{"compound": "Ba3 O6 V1", "space_group": "#36", "system": "substitutional Cs impurity at the Ba site (Cs_{Ba}) (7-fold site), Cs doping level: 16.7%", "method": "DFT-HSE06", "remark": "doubtful", "calculated largest spacing between adjacent energy levels near the Fermi level [eV]": 2.315}
{"compound": "Mg1 Sb2 Zr1", "space_group": "#164", "system": "substitutional Cu impurity at the Mg site (Cu_{Mg}), 1 in every 9 substituted", "method": "DFT-HSE06", "DOS within ~0.4 eV of E_F [states/eV per atom]": 0.246}